First-principles data

r2SCAN+rVV10 gives As substituting for Te (As_{Te}) (next to 3 W) in WMoS2Te2 (P3m1) (1 out of 8) (remark: doubtful: the k-mesh, or the interpolation on it, may be too coarse) a calculated max. energy gap near EF of 0.311 eV. PET-OMat-S (machine-learned potential) gives a neutral Al vacancy (next to 11 Al, 2 Cu and 2 Pt) in PtCu3Al8 (C222) (36-atom cell, from the pure elements) an E_form of 1.01 eV. DFT (PBEsol) gives a neutral Th interstitial in ThAl2 (P6/mmm) (36-atom cell, Al-rich) an E_form of 5.52 eV. hybrid DFT (HSE06) predicts that the (11-20) face of MgZnPI (P3m1) (4.3 Å thick) has a calculated smallest valence-to-conduction band gap at the same k-point of 3.295 eV. DFT (PBE) predicts that the (001) face of CrB-type CaSi (Cmcm) (11.7 Å thick) has a surface energy per unit area of 0.76 J/m2. MACE-MPA-0 (machine-learned potential) predicts that the (010) face of WIrO4 (Cmmm) (6.8 Å thick) has a surface energy per unit area of 0.79 J/m2. DFT (LDA) gives O substituting for N (O_{N}) (next to 3 In and 3 Sc) in YScIn2N4 (R3m) (x_O = 25%) (remark: doubtful) a total spin magnetic moment of the cell of 0.134 μ_B and a largest atomic spin magnetic moment of 0.067 μ_B. DFT (r2SCAN) gives the (100) face of Cu3Al4 (C2/m) (4.4 Å thick) a DOS within ~0.2 eV of EF of 0.333 states/eV per atom. DFT (PBE) gives the (010) surface of Sc2Sb2SeTe5 (Cm) (6.0 Å film) a calculated smallest valence-to-conduction band gap at the same k-point of 0.380 eV. DFT (LDA) gives ZrTiSi2 (Pmc21) (remark: doubtful: it includes the strain energy of another functional's geometry) a formation energy of -0.91 eV atom⁻¹. PET-OMat-S (machine-learned potential) gives the (100) face of MnVO4 (Cmmm) (6.3 Å thick) a surface energy per unit area of 0.62 J/m2. LAK predicts that TaNbP2 (Cm) has a calculated Eg of 0.00 eV.